DFT results

[AM05] Y5HfN6 (C2/m) (remark: doubtful: it includes the strain energy of another functional's geometry): ΔHf = -2.05 eV atom⁻¹